Calculated properties

| Formula | Symmetry | Functional | Result |
|---|---|---|---|
| LaScAgZn | F-43m | DFT (r2SCAN) | plasma frequency ω_p 3.81 eV; v_F,rms 4.10 ×10⁵ m/s; λ × ρ_0 14.3 ×10⁻¹⁶ Ω m² |
| Mn2Ni9Ga | P4/mmm | DFT (r2SCAN) | plasma frequency ω_p 4.92 eV; v_F,rms 4.49 ×10⁵ m/s; λ × ρ_0 10.6 ×10⁻¹⁶ Ω m²; smallest principal plasma frequency 4.78 eV; maximum plasma frequency 4.99 eV; resistivity × MFP along the best axis 9.91 ×10⁻¹⁶ Ω m² |
| Ta2Pd9Cu | P4/mmm | DFT (r2SCAN) | plasma frequency ω_p 2.97 eV; v_F,rms 4.51 ×10⁵ m/s; λ × ρ_0 28.5 ×10⁻¹⁶ Ω m²; smallest principal plasma frequency 2.14 eV; maximum plasma frequency 3.31 eV; resistivity × MFP along the best axis 22.7 ×10⁻¹⁶ Ω m² |
| Cu2ZrTeSeS | C2/m | DFT (r2SCAN) | plasma frequency ω_p 0.37 eV; v_F,rms 1.66 ×10⁵ m/s; λ × ρ_0 661 ×10⁻¹⁶ Ω m²; smallest principal plasma frequency 0.19 eV; maximum plasma frequency 0.54 eV; resistivity × MFP along the best axis 337 ×10⁻¹⁶ Ω m² |
| NbIrZn | P-62m | DFT (r2SCAN) | plasma frequency ω_p 3.68 eV; v_F,rms 3.21 ×10⁵ m/s; λ × ρ_0 13.0 ×10⁻¹⁶ Ω m²; smallest principal plasma frequency 3.18 eV; maximum plasma frequency 4.51 eV; resistivity × MFP along the best axis 8.41 ×10⁻¹⁶ Ω m² |
| HfZrFeGe2 | C2/m | DFT (r2SCAN) | plasma frequency ω_p 2.00 eV; v_F,rms 2.52 ×10⁵ m/s; λ × ρ_0 33.9 ×10⁻¹⁶ Ω m²; smallest principal plasma frequency 1.84 eV; maximum plasma frequency 2.11 eV; resistivity × MFP along the best axis 31.1 ×10⁻¹⁶ Ω m² |
| CoRuZnGe | F-43m | DFT (r2SCAN) | plasma frequency ω_p 4.94 eV; v_F,rms 6.60 ×10⁵ m/s; λ × ρ_0 13.6 ×10⁻¹⁶ Ω m² |
| Y2NiIr2 | C2/c | DFT (r2SCAN) | plasma frequency ω_p 2.64 eV; v_F,rms 2.78 ×10⁵ m/s; λ × ρ_0 21.1 ×10⁻¹⁶ Ω m²; smallest principal plasma frequency 2.49 eV; maximum plasma frequency 2.89 eV; resistivity × MFP along the best axis 17.3 ×10⁻¹⁶ Ω m² |
| ordered Cu3Ga0.25Al0.75 | P4/mmm | DFT (r2SCAN) | plasma frequency ω_p 8.34 eV; v_F,rms 10.7 ×10⁵ m/s; λ × ρ_0 7.80 ×10⁻¹⁶ Ω m²; smallest principal plasma frequency 8.32 eV; maximum plasma frequency 8.34 eV; resistivity × MFP along the best axis 7.78 ×10⁻¹⁶ Ω m² |
| YBi2Cu2O4Se2 | I4/mmm | DFT (r2SCAN) | plasma frequency ω_p 1.84 eV; v_F,rms 3.32 ×10⁵ m/s; λ × ρ_0 49.9 ×10⁻¹⁶ Ω m²; smallest principal plasma frequency 0.33 eV; maximum plasma frequency 2.24 eV; resistivity × MFP along the best axis 33.7 ×10⁻¹⁶ Ω m² |
| ZrPdPtAu | I-4m2 | DFT (r2SCAN) | plasma frequency ω_p 4.55 eV; v_F,rms 6.48 ×10⁵ m/s; λ × ρ_0 16.1 ×10⁻¹⁶ Ω m²; smallest principal plasma frequency 4.37 eV; maximum plasma frequency 4.90 eV; resistivity × MFP along the best axis 13.7 ×10⁻¹⁶ Ω m² |
| Ag4Te2SeS5 | Amm2 | r²SCAN+rVV10 | plasma frequency ω_p 1.32 eV; v_F,rms 2.77 ×10⁵ m/s; λ × ρ_0 82.2 ×10⁻¹⁶ Ω m²; smallest principal plasma frequency 0.70 eV; maximum plasma frequency 2.02 eV; resistivity × MFP along the best axis 36.3 ×10⁻¹⁶ Ω m² |
| Ni3Ge4 | C2/m | DFT (r2SCAN) | plasma frequency ω_p 4.60 eV; v_F,rms 5.21 ×10⁵ m/s; λ × ρ_0 13.4 ×10⁻¹⁶ Ω m²; smallest principal plasma frequency 3.33 eV; maximum plasma frequency 5.52 eV; resistivity × MFP along the best axis 9.72 ×10⁻¹⁶ Ω m² |
| NbNiSe2 | P21/c | r²SCAN+rVV10 | plasma frequency ω_p 1.61 eV; v_F,rms 2.65 ×10⁵ m/s; λ × ρ_0 53.7 ×10⁻¹⁶ Ω m²; smallest principal plasma frequency 0.96 eV; maximum plasma frequency 2.31 eV; resistivity × MFP along the best axis 27.8 ×10⁻¹⁶ Ω m² |
| CaLaIrCu | Amm2 | DFT (r2SCAN) | plasma frequency ω_p 3.54 eV; v_F,rms 4.59 ×10⁵ m/s; λ × ρ_0 19.1 ×10⁻¹⁶ Ω m²; smallest principal plasma frequency 2.51 eV; maximum plasma frequency 4.68 eV; resistivity × MFP along the best axis 12.0 ×10⁻¹⁶ Ω m² |
| Ta6InSb | Pm-3 | DFT (r2SCAN) | plasma frequency ω_p 3.65 eV; v_F,rms 2.59 ×10⁵ m/s; λ × ρ_0 11.5 ×10⁻¹⁶ Ω m² |
| Ca6MgNi2 | Immm | DFT (r2SCAN) | plasma frequency ω_p 2.52 eV; v_F,rms 3.18 ×10⁵ m/s; λ × ρ_0 26.6 ×10⁻¹⁶ Ω m²; smallest principal plasma frequency 2.43 eV; maximum plasma frequency 2.66 eV; resistivity × MFP along the best axis 24.1 ×10⁻¹⁶ Ω m² |
| BaMgGe | P4/nmm | DFT (r2SCAN) | plasma frequency ω_p 1.17 eV; v_F,rms 4.48 ×10⁵ m/s; λ × ρ_0 168 ×10⁻¹⁶ Ω m²; smallest principal plasma frequency 0.75 eV; maximum plasma frequency 1.34 eV; resistivity × MFP along the best axis 137 ×10⁻¹⁶ Ω m² |
| Pd5Cu2Au | I4/mmm | DFT (r2SCAN) | plasma frequency ω_p 5.59 eV; v_F,rms 4.63 ×10⁵ m/s; λ × ρ_0 8.36 ×10⁻¹⁶ Ω m²; smallest principal plasma frequency 5.39 eV; maximum plasma frequency 5.68 eV; resistivity × MFP along the best axis 8.13 ×10⁻¹⁶ Ω m² |
| Sr2Ir3Ge | R-3m | DFT (r2SCAN) | plasma frequency ω_p 3.78 eV; v_F,rms 4.48 ×10⁵ m/s; λ × ρ_0 16.7 ×10⁻¹⁶ Ω m²; smallest principal plasma frequency 3.72 eV; maximum plasma frequency 3.91 eV; resistivity × MFP along the best axis 16.7 ×10⁻¹⁶ Ω m² |
| Ti3Ru2Zn | P4/mmm | DFT (r2SCAN) | plasma frequency ω_p 2.68 eV; v_F,rms 4.66 ×10⁵ m/s; λ × ρ_0 35.7 ×10⁻¹⁶ Ω m²; smallest principal plasma frequency 2.64 eV; maximum plasma frequency 2.71 eV; resistivity × MFP along the best axis 34.9 ×10⁻¹⁶ Ω m² |
| Mg4SnSb | P4/mmm | DFT (r2SCAN) | plasma frequency ω_p 4.86 eV; v_F,rms 7.68 ×10⁵ m/s; λ × ρ_0 16.6 ×10⁻¹⁶ Ω m²; smallest principal plasma frequency 4.69 eV; maximum plasma frequency 4.94 eV; resistivity × MFP along the best axis 16.0 ×10⁻¹⁶ Ω m² |
| ZnAuO2 | R-3m | DFT (r2SCAN) | plasma frequency ω_p 4.86 eV; v_F,rms 4.09 ×10⁵ m/s; λ × ρ_0 9.17 ×10⁻¹⁶ Ω m²; smallest principal plasma frequency 4.02 eV; maximum plasma frequency 5.23 eV; resistivity × MFP along the best axis 8.77 ×10⁻¹⁶ Ω m² |
| ScRhZn | Cmcm | DFT (r2SCAN) | plasma frequency ω_p 4.62 eV; v_F,rms 4.99 ×10⁵ m/s; λ × ρ_0 12.4 ×10⁻¹⁶ Ω m²; smallest principal plasma frequency 3.81 eV; maximum plasma frequency 5.14 eV; resistivity × MFP along the best axis 10.7 ×10⁻¹⁶ Ω m² |